Compound, System, Theory, Remark, C_Q (e²qQ/h) of ¹⁷O [MHz], Quadrupole asymmetry parameter η
non-crystalline InGaZnO₄, "O atom (neighbours Ga at 1.94 Å (which has 5 O), In at 2.08 Å (6 O), Zn at 2.12 Å (5 O), In at 2.39 Å (6 O); 2.18 Å from the defect) at an O vacancy (charge +2; the missing O was bonded to 1 In and 3 Zn; nearest metals Zn at 2.0 Å, Zn at 2.1 Å, In at 2.3 Å, Zn at 2.6 Å and In at 3.2 Å)", HSE06 on r2SCAN geometries, such values missed their lab check; a learned potential made the glass, 3.53, 0.63